Q: What does r²SCAN molecular dynamics give for the recoil ejection of Br from the surface of pristine Si(100) in the p(2×2) buckled-dimer reconstruction after an uptake of 6.8 Br atoms nm⁻² (outermost Br coordinated to 1 Si of the surface, kicked straight out along the normal, lateral cell area 1.18 nm², 0 K) (remark: this method missed its lab check on differences between elements' cohesive energies)?
A: The min. recoil energy required for ejection is 4.77 eV and the threshold recoil energy normalized to the frozen-atom removal energy is 1.35.